amorphous HfO₂ with 5.0 HBr nm⁻² adsorbed on the clean surface, 1.20 nm² cell by r²SCAN+rVV10 (remark: a rebuilt layer, which a real surface needn't reach; from a provisional projection; one patch of a glass that a learned potential made) => mean Br-Hf ICOHP (added Br bonded to 2 Hf) -2.93 eV, mean Br-Hf bond order ICOBI (added Br bonded to 2 Hf) 0.49